Relaxed structures from a DFT study of these cases:
- an O vacancy with added 2 H near the interface of amorphous La2O3 on amorphous SiO2
- an O vacancy near the interface of amorphous La2O3 on amorphous SiO2

They can include metastable forms and reference structures, such as a clean host or a free molecule. Learned potentials proposed many of the starting structures, and made any amorphous part.

A periodic cell (H2La36O123Si35), relaxed in r2SCAN:
196
Lattice="11 0 0 0 11 0 0 0 26.0342" pbc="T T T"
O 4.592 5.747 0.031
Si 1.368 3.88 0.076
La 4.909 10.436 0.074
O 5.723 8.087 0.29
O 0.953 8.186 0.36
La 1.332 0.85 0.491
O 7.413 10.801 0.59
O 9.977 0.41 0.83
La 8.729 2.966 0.768
O 2.737 3.33 0.83
O 0.129 3.28 0.934
La 10.336 6.433 0.915
O 3.028 10.46 1.119
La 2.824 7.012 1.399
O 6.086 3.221 1.531
O 8.773 4.957 2.184
O 5.388 10.516 2.446
La 7.23 8.937 2.471
O 0.915 6.098 2.593
O 9.527 8.313 2.594
O 8.594 1.999 2.827
La 6.447 5.265 2.772
O 4.098 5.692 2.924
O 1.26 0.845 2.955
La 2.699 3.772 3.317
La 10.022 10.969 3.297
La 6.341 1.505 3.41
O 2.772 8.281 3.414
La 3.154 10.608 3.493
O 4.006 2.082 4.023
O 6.411 7.419 4.018
La 9.601 3.854 4.209
La 0.185 7.544 4.242
O 7.894 10.23 4.375
O 6.922 3.937 4.527
O 0.942 3.577 4.821
La 4.037 7.086 4.955
O 0.304 9.792 5.006
O 10.026 1.587 5.056
O 3.549 4.843 5.546
O 9.975 5.768 5.601
O 6.204 1.296 5.769
La 1.174 1.385 5.763
O 1.813 7.289 6.079
La 7.48 8.467 6.07
O 2.948 10.687 6.139
La 5.298 3.436 6.199
La 8.365 0.973 6.471
La 1.394 5.022 6.706
O 5.349 8.129 6.835
La 1.347 9.284 7.155
O 1.541 2.688 7.648
O 8.674 3.068 7.591
O 7.351 10.231 7.636
La 4.898 10.57 7.614
O 10.632 0.252 7.836
La 8.78 5.601 7.786
O 9.008 7.935 7.802
O 6.139 4.918 8
O 5.051 1.98 8.285
O 10.863 5.064 8.54
O 3.139 9.073 8.586
O 2.847 5.246 8.706
La 4.552 6.767 8.927
La 10.59 2.595 9.074
La 9.283 9.845 9.221
La 3.177 2.894 9.331
La 6.983 3.031 9.296
O 8.801 1.4 10.085
O 8.433 4.763 10.107
O 5.16 10.22 10.14
La 1.052 5.858 10.435
O 0.169 8.825 10.475
H 5.138 0.064 10.621
O 1.144 3.529 10.662
O 2.645 1.092 10.824
O 2.949 7.094 10.837
La 2.578 9.633 10.816
O 5.923 6.902 11.016
O 4.136 3.858 11.433
O 8.487 9.878 11.486
O 6.608 2.721 11.627
La 6.336 8.973 11.918
La 7.951 5.418 12.147
La 8.475 1.23 12.298
Si 5.348 3.37 12.413
H 4.05 8.768 12.392
La 2.085 2.501 12.533
O 10.621 6.293 12.614
La 4.126 6.359 12.714
La 10.259 8.814 12.691
O 10.989 1.568 12.943
O 1.481 9.706 13.043
O 1.891 5.063 13.113
O 5.863 4.704 13.166
O 8.838 3.493 13.28
O 4.667 2.233 13.385
O 8.189 7.644 13.41
Si 5.017 0.567 13.523
Si 0.564 5.682 13.796
O 5.724 7.691 13.998
O 3.483 0.186 14.123
O 9.615 10.747 14.061
Si 10.691 0.89 14.401
Si 2.168 10.274 14.379
Si 9.483 3.587 14.749
O 10.751 4.621 14.73
Si 7.17 7.784 14.682
O 6.141 0.573 14.788
O 1.003 6.942 14.809
O 1.076 0.309 15.076
O 10.014 2.13 15.273
O 2.571 8.999 15.321
O 3.523 6.414 15.397
O 7.362 9.25 15.366
O 8.311 4.152 15.746
Si 2.256 7.466 15.697
O 7.521 6.675 15.817
Si 6.722 10.609 15.946
O 5.688 4.856 16.195
Si 7.284 5.203 16.425
Si 4.256 5.488 16.573
O 7.869 0.378 16.797
O 5.475 10.252 16.922
O 3.151 4.356 16.951
O 2.092 7.438 17.315
O 0.995 2.942 17.742
O 4.473 6.487 17.832
O 7.614 5.194 18.026
Si 8.332 1.174 18.106
O 9.94 1.371 18.162
O 7.603 2.615 18.218
Si 2.423 3.569 18.163
Si 3.323 7.496 18.39
Si 5.212 9.917 18.467
O 3.437 2.392 18.599
O 3.924 8.964 18.576
Si 10.794 2.6 18.782
Si 8.164 3.965 18.924
O 9.789 3.869 18.956
O 6.558 9.21 19.079
O 4.88 0.275 19.29
O 2.027 4.548 19.403
O 7.917 0.404 19.459
Si 3.788 1.347 19.779
O 2.836 6.978 19.818
Si 7.628 9.948 20.052
O 0.417 2.22 20.24
O 2.456 0.563 20.263
O 9.063 9.217 20.276
O 7.625 4.067 20.445
Si 2.539 5.57 20.538
O 4.395 2.232 20.999
Si 1.131 1.028 21.086
O 3.889 4.9 21.124
O 0.361 8.235 21.233
O 0.062 10.829 21.17
Si 10.282 9.433 21.346
O 6.837 10.132 21.443
O 1.503 5.945 21.74
Si 4.4 3.58 21.885
Si 7.458 3.807 22.02
Si 1.358 7.49 22.273
O 2.891 8.082 22.275
O 5.883 3.862 22.426
O 1.658 1.533 22.533
O 8.016 2.344 22.488
O 8.171 4.985 22.842
O 9.58 9.427 22.794
Si 6.322 10.075 22.936
O 3.482 3.361 23.207
O 4.772 9.671 23.154
Si 3.892 8.344 23.497
O 6.39 0.536 23.63
Si 2.463 2.189 23.78
O 0.844 7.761 23.78
O 7.197 9.008 23.775
Si 7.58 1.635 23.892
O 4.927 7.163 23.853
O 9.033 7.117 24.021
Si 8.784 8.693 23.966
Si 8.351 5.663 24.296
O 8.82 0.831 24.579
O 1.35 2.959 24.699
O 3.393 1.334 24.79
O 0.99 10.331 24.764
O 7.025 2.709 24.929
O 3.06 8.645 24.871
O 6.918 5.957 25.037
Si 1.353 8.813 24.975
O 9.264 4.878 25.32
Si 5.559 6.81 25.336
O 9.205 9.286 25.408
La 4.877 3.466 25.69
O 1.385 5.457 25.93
Si 8.849 10.813 25.896

A periodic cell (H2La36O123Si35, charge -1, net moment 1 μB), relaxed in r2SCAN:
196
Lattice="11 0 0 0 11 0 0 0 26.0342" pbc="T T T"
O 4.567 5.769 0.004
Si 1.373 3.904 0.06
La 4.886 10.455 0.106
O 5.719 8.098 0.276
O 0.962 8.213 0.359
La 1.326 0.885 0.484
O 7.396 10.843 0.587
O 9.963 0.439 0.814
La 8.733 3.006 0.801
O 2.733 3.339 0.82
O 0.127 3.302 0.897
La 10.334 6.445 0.927
O 3.001 10.485 1.116
La 2.83 7.036 1.42
O 6.104 3.261 1.505
O 8.799 4.955 2.22
O 5.369 10.563 2.446
O 9.474 8.238 2.53
La 7.221 8.977 2.476
O 0.924 6.145 2.607
La 6.444 5.338 2.736
O 1.273 0.944 2.916
O 8.589 2.025 2.85
O 4.083 5.674 2.926
La 10.052 0.022 3.295
La 2.647 3.78 3.346
La 6.332 1.556 3.393
O 2.904 8.32 3.366
La 3.097 10.63 3.537
O 6.398 7.468 4.011
O 4.039 2.164 4.085
La 0.061 7.501 4.253
La 9.501 3.835 4.351
O 7.927 10.197 4.394
O 6.886 4.063 4.485
O 0.379 9.789 4.826
O 0.916 3.61 4.893
La 4.024 7.11 4.966
O 10.05 1.553 5.06
O 3.535 4.857 5.57
O 9.932 5.776 5.636
O 6.415 1.487 5.698
La 1.185 1.421 5.884
O 1.778 7.272 5.973
La 7.482 8.511 6.059
O 2.924 10.708 6.099
La 5.306 3.47 6.157
La 8.445 0.962 6.545
La 1.437 5.07 6.741
O 5.292 8.152 6.866
La 1.134 9.25 7.067
O 8.801 3.196 7.44
O 9.403 8.156 7.436
O 7.328 10.202 7.647
O 10.695 0.262 7.727
O 1.534 2.78 7.738
La 4.79 10.416 7.748
La 8.88 5.763 7.848
O 6.249 4.996 8.032
O 5.022 1.99 8.232
O 2.826 9.228 8.545
O 10.945 5.255 8.594
O 2.914 5.362 8.834
La 4.74 6.853 9.048
La 10.557 2.784 9.14
La 7.032 3.027 9.134
La 9.316 9.808 9.189
La 3.22 2.943 9.358
O 8.802 1.357 9.911
O 5.125 9.277 9.919
O 8.661 4.495 10.054
La 1.178 5.949 10.48
O 0.223 8.86 10.473
O 1.186 3.588 10.7
O 2.737 1.104 10.838
La 2.566 9.657 10.762
O 3.083 7.246 11.126
O 5.97 6.57 11.153
O 6.62 2.764 11.459
O 4.12 3.862 11.531
O 8.514 9.938 11.45
La 6.42 8.867 11.662
La 7.993 5.38 11.997
La 8.467 1.218 12.161
H 6.112 0.348 12.349
Si 5.397 3.281 12.373
La 2.099 2.485 12.551
O 10.708 6.287 12.622
La 10.232 8.781 12.634
H 4.513 10.083 12.677
La 4.223 6.15 12.813
O 0.019 1.504 12.918
O 1.515 9.652 13.037
O 4.721 2.031 13.21
O 8.846 3.456 13.226
O 1.921 4.986 13.242
O 5.923 4.512 13.27
Si 4.905 0.389 13.449
O 8.18 7.59 13.371
Si 0.576 5.654 13.84
O 5.679 7.782 13.902
O 9.526 10.744 13.998
O 3.356 0.294 14.173
Si 10.63 0.848 14.363
Si 2.108 10.267 14.393
Si 7.131 7.737 14.603
O 5.987 0.174 14.667
Si 9.446 3.556 14.707
O 10.681 4.633 14.749
O 1.011 6.913 14.86
O 0.953 0.201 15.106
O 10.002 2.109 15.234
O 2.597 8.995 15.315
O 3.548 6.417 15.442
O 7.407 9.096 15.468
O 8.242 4.046 15.713
O 7.387 6.546 15.686
Si 2.267 7.467 15.707
Si 6.674 10.448 15.924
O 5.61 4.755 16.248
Si 7.219 5.11 16.371
Si 4.217 5.461 16.627
O 7.753 0.422 16.657
O 3.068 4.373 16.992
O 5.485 10.126 16.98
O 2.083 7.452 17.324
O 0.966 2.887 17.731
O 4.445 6.459 17.888
Si 8.264 1.148 17.995
O 7.592 5.157 17.97
O 9.875 1.341 18.062
O 7.542 2.583 18.203
Si 2.369 3.539 18.187
Si 3.284 7.471 18.424
Si 5.189 9.858 18.529
O 3.419 2.38 18.594
Si 10.737 2.538 18.733
O 3.884 8.933 18.66
O 9.75 3.819 18.91
Si 8.127 3.936 18.887
O 6.495 9.13 19.201
O 4.863 0.256 19.285
O 7.88 0.313 19.312
O 1.95 4.476 19.453
Si 3.78 1.337 19.774
O 2.737 6.93 19.819
Si 7.617 9.932 20.06
O 0.337 2.139 20.195
O 2.445 0.564 20.261
O 9.049 9.201 20.29
O 7.615 4.062 20.417
Si 2.483 5.526 20.558
O 4.404 2.223 20.983
Si 1.107 1.009 21.074
O 3.869 4.885 21.091
O 0.319 8.179 21.249
O 0.083 10.777 21.176
Si 10.27 9.402 21.362
O 6.899 10.27 21.46
O 1.484 5.909 21.786
Si 4.397 3.577 21.865
Si 7.452 3.812 21.999
Si 1.338 7.466 22.293
O 2.864 8.073 22.256
O 5.876 3.886 22.395
O 1.627 1.565 22.504
O 7.987 2.342 22.469
O 8.174 4.984 22.823
O 9.569 9.437 22.805
Si 6.306 10.128 22.923
O 4.757 9.688 23.045
O 3.479 3.36 23.181
Si 3.878 8.38 23.46
O 6.344 0.572 23.657
Si 2.447 2.202 23.76
O 4.912 7.203 23.833
O 0.838 7.765 23.794
O 7.168 9.044 23.754
Si 7.559 1.658 23.893
O 8.989 7.137 23.994
Si 8.75 8.714 23.968
Si 8.327 5.675 24.28
O 8.796 0.832 24.554
O 1.351 2.997 24.671
O 0.958 10.35 24.748
O 3.367 1.336 24.764
O 3.057 8.707 24.832
O 7.032 2.754 24.916
O 6.881 5.96 24.995
Si 1.347 8.842 24.974
O 9.24 4.912 25.317
Si 5.537 6.831 25.314
O 9.166 9.303 25.411
La 4.874 3.488 25.697
O 1.391 5.48 25.924
Si 8.829 10.839 25.891

A periodic cell (H2La36O123Si35, charge +1, net moment 1 μB), relaxed in r2SCAN:
196
Lattice="11 0 0 0 11 0 0 0 26.0342" pbc="T T T"
Si 1.371 3.89 0.061
O 4.6 5.767 0.066
La 4.877 10.451 0.086
O 5.734 8.106 0.296
O 0.936 8.183 0.374
La 1.323 0.869 0.495
O 7.394 10.852 0.609
O 9.958 0.446 0.844
La 8.721 2.984 0.784
O 2.732 3.338 0.83
O 0.121 3.308 0.914
La 10.335 6.407 0.899
O 3.002 10.463 1.146
La 2.822 7.023 1.404
O 6.079 3.228 1.538
O 8.769 4.944 2.223
La 7.225 8.95 2.457
O 5.365 10.529 2.469
O 0.921 6.095 2.598
O 9.499 8.286 2.576
La 6.419 5.286 2.776
O 8.576 2.015 2.879
O 1.278 0.925 2.968
O 4.072 5.678 2.96
La 10.037 0.015 3.307
La 2.628 3.786 3.308
La 6.324 1.512 3.374
O 2.798 8.281 3.403
La 3.107 10.585 3.522
O 6.401 7.458 4.03
O 3.982 2.156 4.156
La 0.139 7.544 4.197
La 9.529 3.836 4.285
O 7.927 10.215 4.407
O 6.829 3.995 4.559
O 0.896 3.602 4.841
O 0.388 9.815 4.891
La 4.021 7.072 4.974
O 10.052 1.569 5.111
O 3.485 4.857 5.597
O 6.285 1.325 5.718
O 9.974 5.73 5.682
La 1.229 1.418 5.797
O 1.774 7.287 5.991
La 5.173 3.307 6.126
La 7.489 8.505 6.05
O 2.938 10.664 6.198
La 8.363 0.957 6.491
La 1.34 5.087 6.673
O 5.392 7.99 6.955
La 1.214 9.258 7.08
O 8.611 3.137 7.545
O 9.328 8.088 7.518
O 1.618 2.792 7.669
O 7.35 10.203 7.723
La 8.872 5.718 7.841
La 4.814 10.435 7.814
O 10.699 0.298 7.852
O 4.966 1.771 8.332
O 5.477 4.596 8.368
O 10.835 5.133 8.605
O 2.938 8.944 8.57
O 2.68 5.501 8.832
La 10.596 2.638 9.017
La 4.582 6.805 8.994
La 3.341 3.222 9.211
La 9.306 9.793 9.194
La 6.937 2.903 9.27
O 8.875 1.406 10.043
O 8.342 4.613 10.033
O 4.951 9.746 10.243
La 1.05 5.999 10.454
O 0.222 8.716 10.483
O 1.232 3.522 10.629
La 2.531 9.509 10.749
H 3.926 0.878 10.822
O 2.981 1.102 10.817
O 5.901 6.707 11.138
O 3.024 7.219 11.151
O 8.52 9.966 11.505
O 4.146 3.802 11.569
La 6.426 8.886 11.649
O 6.439 2.325 11.657
La 8.027 5.486 12.023
La 8.567 1.237 12.252
La 2.049 2.67 12.516
Si 5.394 3.24 12.469
O 10.656 6.286 12.649
La 10.219 8.778 12.68
La 4.25 6.164 12.798
O 0.084 1.526 12.92
O 1.531 9.641 13.046
O 6.05 4.547 13.138
O 8.905 3.506 13.195
O 1.905 5.032 13.178
O 8.167 7.628 13.385
O 4.59 2.321 13.606
Si 0.574 5.677 13.844
O 5.66 7.852 13.872
O 3.538 0.045 14.091
O 9.665 10.731 14.052
Si 10.73 0.88 14.385
Si 2.15 10.218 14.398
Si 7.104 7.797 14.601
O 6.158 0.435 14.677
Si 4.648 1.089 14.669
Si 9.476 3.586 14.694
O 10.751 4.609 14.752
O 1.017 6.916 14.86
O 1.115 0.305 15.079
O 10.017 2.124 15.211
O 3.56 6.405 15.415
O 2.57 8.975 15.365
O 7.411 9.2 15.377
O 8.27 4.128 15.662
O 7.342 6.628 15.706
Si 2.274 7.434 15.736
Si 6.778 10.552 15.935
H 4.273 1.586 15.993
O 5.641 4.753 16.182
Si 7.235 5.161 16.361
Si 4.244 5.442 16.599
O 7.875 0.4 16.755
O 3.104 4.342 16.939
O 5.493 10.257 16.881
O 2.117 7.386 17.347
O 0.986 2.921 17.747
O 4.493 6.426 17.859
O 7.611 5.186 17.952
Si 8.323 1.181 18.094
O 9.929 1.367 18.154
O 7.592 2.621 18.188
Si 2.392 3.58 18.182
Si 3.356 7.459 18.413
Si 5.217 9.915 18.439
O 3.951 8.937 18.522
O 3.432 2.432 18.633
Si 10.779 2.595 18.786
O 9.777 3.87 18.929
Si 8.154 3.978 18.891
O 6.565 9.218 19.045
O 4.853 0.278 19.231
O 7.888 0.406 19.432
O 1.98 4.591 19.386
Si 3.782 1.346 19.779
O 2.884 6.979 19.855
Si 7.615 9.954 20.049
O 2.444 0.568 20.249
O 0.4 2.222 20.245
O 9.051 9.235 20.284
O 7.623 4.091 20.413
Si 2.526 5.568 20.551
O 4.418 2.189 21.012
Si 1.124 1.03 21.087
O 3.856 4.844 21.107
O 0.347 8.239 21.243
O 0.055 10.833 21.174
Si 10.272 9.44 21.358
O 6.794 10.13 21.422
O 1.501 5.959 21.753
Si 4.409 3.55 21.882
Si 7.465 3.836 21.997
Si 1.348 7.503 22.287
O 2.876 8.108 22.29
O 5.89 3.88 22.396
O 1.669 1.531 22.528
O 8.027 2.379 22.48
O 8.168 5.023 22.82
O 9.571 9.438 22.805
Si 6.308 10.095 22.931
O 3.513 3.33 23.218
O 4.76 9.695 23.175
Si 3.876 8.368 23.513
O 6.397 0.564 23.602
Si 2.47 2.176 23.784
O 0.832 7.771 23.794
O 7.185 9.027 23.766
Si 7.579 1.668 23.883
O 4.903 7.18 23.872
Si 8.768 8.715 23.981
O 9.021 7.138 24.058
Si 8.334 5.677 24.289
O 8.81 0.864 24.588
O 1.361 2.964 24.689
O 3.382 1.316 24.808
O 0.965 10.338 24.788
O 7.017 2.737 24.922
O 3.044 8.666 24.89
O 6.896 5.958 25.022
Si 1.334 8.821 24.993
O 9.237 4.878 25.315
Si 5.554 6.827 25.345
O 9.173 9.322 25.422
La 4.878 3.49 25.686
O 1.392 5.467 25.917
Si 8.828 10.85 25.906

A periodic cell (H2La36O123Si35), relaxed in r2SCAN:
196
Lattice="11 0 0 0 11 0 0 0 26.0342" pbc="T T T"
O 4.56 5.775 0.001
Si 1.357 3.888 0.057
La 4.896 10.455 0.071
O 5.705 8.107 0.273
O 0.942 8.207 0.335
La 1.319 0.86 0.489
O 7.398 10.815 0.575
O 9.963 0.417 0.825
La 8.722 2.989 0.767
O 2.726 3.342 0.817
O 0.118 3.276 0.904
La 10.32 6.457 0.891
O 3.013 10.456 1.113
La 2.81 7.044 1.391
O 6.066 3.28 1.523
O 8.784 4.967 2.173
O 5.373 10.561 2.438
O 9.486 8.295 2.548
La 7.214 8.983 2.494
O 0.906 6.127 2.567
La 6.451 5.345 2.748
O 8.576 2.024 2.834
O 1.246 0.856 2.938
O 4.093 5.725 2.917
La 2.707 3.812 3.312
La 10.015 10.998 3.295
La 6.305 1.578 3.386
O 2.777 8.3 3.395
La 3.146 10.614 3.488
O 3.947 2.072 4.032
O 6.374 7.474 4.04
La 9.579 3.869 4.216
La 0.134 7.536 4.22
O 7.903 10.217 4.407
O 6.903 4.064 4.502
O 0.943 3.628 4.806
O 0.283 9.793 4.942
La 4.001 7.108 4.965
O 10.062 1.607 5.06
O 3.546 4.863 5.55
O 9.93 5.774 5.609
La 1.235 1.429 5.712
O 6.325 1.471 5.684
O 1.758 7.286 6.018
La 7.432 8.47 6.1
La 5.342 3.499 6.221
O 2.923 10.675 6.182
La 8.381 0.947 6.459
La 1.393 5.052 6.709
O 5.298 8.131 6.897
La 1.258 9.307 7.111
O 1.549 2.699 7.629
O 8.669 3.036 7.612
O 7.306 10.243 7.654
La 8.743 5.564 7.8
O 8.939 7.915 7.832
La 4.838 10.448 7.82
O 10.6 0.207 7.852
O 6.214 4.877 8.032
O 5.065 1.951 8.288
O 10.854 5.068 8.543
O 2.939 8.969 8.582
O 2.855 5.294 8.74
La 10.592 2.584 9.042
La 4.57 6.909 9.025
La 9.244 9.817 9.235
La 3.2 2.917 9.29
La 6.983 2.956 9.336
O 5.095 9.523 10.042
O 8.832 1.367 10.087
O 8.438 4.653 10.141
La 1.071 5.888 10.4
O 0.123 8.735 10.521
O 1.147 3.535 10.641
O 2.635 1.064 10.749
La 2.615 9.595 10.823
O 3.006 7.074 10.937
O 6.017 6.802 11.12
O 4.149 3.739 11.482
O 8.458 9.87 11.511
O 6.486 2.378 11.704
La 6.26 8.955 11.844
La 7.996 5.446 12.138
La 8.541 1.197 12.292
La 2.048 2.478 12.446
Si 5.363 3.261 12.453
H 4.019 8.826 12.537
O 10.65 6.257 12.598
La 10.258 8.783 12.69
La 4.178 6.28 12.758
O 0 1.534 12.989
O 5.959 4.598 13.12
O 1.467 9.743 13.066
O 1.91 5.006 13.151
O 8.825 3.457 13.278
O 8.235 7.598 13.417
O 4.597 2.328 13.601
Si 0.572 5.642 13.791
O 5.751 7.634 14.027
O 9.6 10.73 14.099
O 3.456 0.151 14.208
Si 10.676 0.868 14.446
Si 2.108 10.244 14.435
O 6.133 0.379 14.634
Si 4.658 1.126 14.689
Si 9.469 3.564 14.745
O 10.726 4.608 14.729
Si 7.207 7.732 14.668
O 0.996 6.909 14.808
O 1.042 0.276 15.157
O 10.004 2.118 15.298
O 3.523 6.399 15.395
O 2.532 8.973 15.361
O 7.439 9.186 15.382
Si 2.239 7.426 15.703
O 8.29 4.101 15.75
O 7.556 6.636 15.818
Si 6.781 10.535 15.907
H 4.421 1.662 16.029
O 5.684 4.836 16.17
Si 7.284 5.174 16.42
Si 4.258 5.473 16.567
O 7.863 0.423 16.711
O 3.156 4.339 16.94
O 5.508 10.246 16.875
O 2.083 7.378 17.323
O 0.987 2.945 17.724
O 4.486 6.469 17.825
O 7.596 5.174 18.022
Si 8.329 1.171 18.059
O 9.936 1.362 18.135
O 7.591 2.602 18.203
Si 2.408 3.577 18.159
Si 3.329 7.475 18.377
Si 5.207 9.906 18.425
O 3.914 8.96 18.496
O 3.416 2.4 18.608
Si 10.788 2.59 18.764
Si 8.153 3.95 18.919
O 9.777 3.852 18.945
O 6.536 9.186 19.052
O 4.861 0.272 19.224
O 7.898 0.363 19.378
O 2.005 4.577 19.376
Si 3.78 1.335 19.766
O 2.876 6.982 19.823
Si 7.613 9.929 20.022
O 0.422 2.206 20.215
O 2.455 0.543 20.252
O 9.047 9.204 20.255
O 7.615 4.054 20.435
Si 2.542 5.572 20.529
O 4.41 2.199 20.987
Si 1.127 1.014 21.071
O 3.881 4.863 21.09
O 0.05 10.82 21.136
O 0.346 8.226 21.209
Si 10.269 9.425 21.325
O 6.822 10.151 21.405
O 1.511 5.954 21.728
Si 4.397 3.554 21.869
Si 7.45 3.812 22.015
O 2.877 8.107 22.25
Si 1.351 7.5 22.257
O 5.875 3.853 22.412
O 1.65 1.522 22.516
O 8.023 2.359 22.488
O 8.148 5.007 22.823
O 9.57 9.434 22.771
Si 6.312 10.094 22.905
O 4.761 9.695 23.111
O 3.473 3.344 23.182
Si 3.88 8.374 23.471
O 6.387 0.552 23.598
O 7.185 9.023 23.739
Si 2.453 2.179 23.769
O 4.914 7.192 23.828
O 0.834 7.779 23.759
Si 7.573 1.647 23.888
Si 8.77 8.707 23.948
O 9.016 7.131 24.005
Si 8.327 5.679 24.281
O 8.812 0.842 24.571
O 1.346 2.963 24.679
O 0.97 10.353 24.741
O 3.383 1.328 24.781
O 3.048 8.678 24.842
O 7.008 2.715 24.925
O 6.892 5.975 25.016
Si 1.341 8.837 24.953
O 9.238 4.89 25.302
Si 5.536 6.835 25.315
O 9.189 9.301 25.387
La 4.862 3.496 25.683
O 1.367 5.464 25.909
Si 8.836 10.824 25.888

A periodic cell (H2La36O123Si35, charge -1, net moment 1 μB), relaxed in r2SCAN:
196
Lattice="11 0 0 0 11 0 0 0 26.0342" pbc="T T T"
Si 1.354 3.917 0.039
O 4.582 5.717 0.051
La 4.897 10.505 0.122
O 0.939 8.206 0.342
O 5.732 8.04 0.382
La 1.383 0.876 0.508
O 7.456 10.786 0.64
O 10.009 0.434 0.825
La 8.73 3.023 0.804
O 2.703 3.356 0.807
O 0.117 3.326 0.903
La 10.356 6.447 0.911
O 2.989 10.337 1.151
La 2.859 7.111 1.375
O 6.247 3.44 1.525
O 8.841 4.979 2.237
O 9.522 8.284 2.543
La 7.234 9.006 2.535
O 0.983 6.141 2.571
O 5.385 10.508 2.553
La 6.469 5.444 2.714
O 1.273 0.899 2.94
O 8.543 2.003 2.881
O 4.106 5.765 2.939
La 6.208 1.673 3.235
La 10.042 0.02 3.291
La 2.643 3.921 3.271
O 2.759 8.3 3.425
La 3.151 10.577 3.496
O 3.878 2.212 4.147
O 6.364 7.519 4.094
La 0.163 7.557 4.199
La 9.491 3.877 4.287
O 6.859 4.159 4.506
O 8.033 10.115 4.518
O 0.896 3.71 4.783
O 0.385 9.823 4.883
La 4 7.117 4.99
O 10.123 1.601 5.077
O 6.35 1.501 5.547
La 1.333 1.502 5.593
O 3.5 4.915 5.579
O 9.879 5.815 5.647
O 1.731 7.314 6.045
La 5.279 3.463 6.139
La 7.437 8.414 6.13
O 2.967 10.689 6.188
La 8.343 0.904 6.368
La 1.352 5.086 6.706
O 5.288 8.082 6.958
La 1.259 9.376 7.083
O 1.55 2.692 7.583
O 8.637 3.015 7.583
O 7.295 10.241 7.648
La 8.708 5.544 7.824
La 4.822 10.405 7.844
O 10.569 0.158 7.894
O 8.879 7.873 7.93
O 6.122 4.852 8.082
O 5.046 1.91 8.241
O 10.819 5.037 8.55
O 2.912 8.986 8.591
O 2.815 5.266 8.753
La 10.576 2.522 8.968
La 4.576 6.82 9.011
La 3.186 2.893 9.246
La 9.205 9.809 9.244
La 6.951 2.918 9.294
O 8.829 1.356 10.09
O 8.389 4.628 10.142
O 5.076 9.528 10.081
La 1.046 5.842 10.397
O 1.124 3.486 10.611
O 0.098 8.717 10.562
O 2.626 1.031 10.722
La 2.591 9.552 10.818
O 2.984 7.034 10.94
O 6 6.774 11.139
O 4.128 3.712 11.462
O 8.425 9.866 11.54
O 6.469 2.358 11.685
La 6.235 8.937 11.859
La 7.963 5.423 12.128
La 8.533 1.193 12.28
La 2.032 2.437 12.405
Si 5.342 3.234 12.432
O 10.628 6.232 12.605
H 3.989 8.783 12.559
La 10.235 8.766 12.697
La 4.155 6.254 12.752
O 10.986 1.525 13.007
O 5.93 4.565 13.117
O 1.442 9.737 13.079
O 1.885 4.972 13.154
O 8.8 3.445 13.296
O 8.217 7.571 13.433
O 4.58 2.292 13.579
Si 0.551 5.617 13.793
O 5.73 7.603 14.049
O 9.578 10.722 14.113
O 3.433 0.131 14.226
Si 2.081 10.231 14.448
Si 10.655 0.858 14.46
O 6.107 0.354 14.643
Si 4.638 1.111 14.685
O 10.704 4.598 14.746
Si 7.189 7.708 14.68
Si 9.449 3.552 14.757
O 0.983 6.886 14.81
O 1.017 0.261 15.178
O 9.987 2.109 15.314
O 3.505 6.385 15.399
O 2.505 8.959 15.375
O 7.42 9.166 15.394
Si 2.22 7.408 15.707
O 8.274 4.085 15.772
O 7.542 6.623 15.842
Si 6.763 10.515 15.915
H 4.408 1.666 16.02
O 5.669 4.822 16.173
Si 7.266 5.159 16.434
Si 4.245 5.465 16.569
O 7.842 0.412 16.712
O 5.5 10.227 16.896
O 3.145 4.334 16.952
O 2.07 7.359 17.329
O 0.977 2.944 17.715
O 4.479 6.464 17.823
O 7.563 5.155 18.04
Si 8.315 1.155 18.061
O 9.92 1.354 18.119
O 7.572 2.582 18.223
Si 2.398 3.566 18.166
Si 3.317 7.46 18.382
Si 5.196 9.89 18.447
O 3.899 8.946 18.508
O 3.402 2.38 18.602
Si 10.772 2.584 18.744
O 9.763 3.848 18.917
Si 8.138 3.934 18.93
O 6.518 9.17 19.087
O 4.845 0.257 19.238
O 7.9 0.334 19.376
O 2.001 4.556 19.393
Si 3.765 1.325 19.772
O 2.868 6.962 19.826
Si 7.609 9.912 20.046
O 0.397 2.201 20.194
O 2.434 0.541 20.253
O 9.041 9.178 20.268
O 7.633 4.037 20.454
Si 2.538 5.557 20.546
O 4.398 2.195 20.982
Si 1.099 1.016 21.062
O 3.88 4.855 21.104
O 0.028 10.819 21.118
O 0.367 8.233 21.217
Si 10.269 9.414 21.334
O 6.835 10.157 21.433
O 1.5 5.947 21.735
Si 4.396 3.541 21.883
Si 7.461 3.787 22.037
Si 1.362 7.496 22.275
O 2.903 8.062 22.277
O 5.88 3.826 22.406
O 1.6 1.551 22.496
O 8.037 2.33 22.49
O 8.154 4.982 22.845
O 9.572 9.435 22.778
Si 6.313 10.1 22.934
O 4.766 9.679 23.11
O 3.468 3.322 23.184
Si 3.894 8.36 23.509
O 6.378 0.565 23.617
Si 2.414 2.182 23.76
O 0.826 7.793 23.763
O 7.197 9.044 23.773
Si 7.595 1.634 23.907
O 4.929 7.197 23.905
O 9.014 7.13 23.97
Si 8.78 8.708 23.963
Si 8.338 5.681 24.295
O 8.815 0.795 24.575
O 3.305 1.282 24.748
O 1.323 2.992 24.662
O 0.958 10.363 24.757
O 7.074 2.731 24.927
O 3.033 8.679 24.851
O 6.922 5.982 25.04
Si 1.333 8.85 24.965
O 9.266 4.91 25.315
Si 5.55 6.793 25.388
O 9.221 9.285 25.402
La 4.879 3.354 25.745
O 1.381 5.493 25.89
Si 8.874 10.81 25.916
